DFT results

Formula	Space group	System	Functional	Result
BaAgZn2Ga	Imm2	at 1 GPa	r2SCAN	longest Ag bond length in the first coordination shell 2.655 angstrom; ΔV/V -1.831 %
triclinic Ag<sub>2</sub>HgBr<sub>2</sub>I<sub>2</sub>	P1	biaxially strained by +1.5% in the (010) plane	r2SCAN	longest Ag bond length in the first coordination shell 2.844 angstrom; relative change in the (010) interplanar spacing -2.016 %